Calculated properties

* Ni2Al3 [P-3m1], interstitial Mg: PBEsol (remark: not checked against measurements) relative formation energy of Mg (most stable site = 0) under extreme Ni-rich conditions, at which a native defect forms at no energy cost 0.21 eV, relative formation energy of Mg (most stable site = 0) under extreme Al-rich conditions, at which a native defect forms at no energy cost 0.00 eV, ΔEf relative to the most stable Mg site (midpoint chemical potentials) 0.00 eV